DFT results

bare Ir(111) slab, Se atom (bonded to 3 Ir of the surface) of reacted H2Se (split into Se (on Ir) and 2 × H (on Ir)), coverage 0.98 per nm² / r²SCAN+rVV10 (remark: other products may be lower) / distance from Se to the nearest surface Ir atom: 2.41 angstrom / max. Se-Ir bond length (adsorbate-substrate): 2.45 angstrom / vertical offset Δz from the highest non-H atom of the pre-adsorption surface: 1.9 angstrom